r2SCAN+U gives low-temperature clinopyroxene LiCrSi2O6 a bulk over shear modulus of 1.35, a longitudinal sound speed of 7.89 km/s, a transverse sound speed of 4.82 km/s, a mean sound speed of 5.32 km/s, a Debye temperature of 732 K and a minimum lattice thermal conductivity of 2.1 W/(m K).